Computed values

According to r²SCAN, BiSbTe (space group Pnma, orthorhombic) has a computed widest gap in the density of states around EF of 0.205 eV and a computed HOMO-LUMO gap of 0.205 eV.
According to GW (G₀W₀@r2SCAN), a neutral S-on-Te antisite (site 3 of 3) in Mo₄S₃Se₂Te₃ (space group Pm, monoclinic) (cell size N_atoms = 24) has a computed widest gap in the density of states around EF of 1.161 eV and a computed HOMO-LUMO gap of 1.161 eV.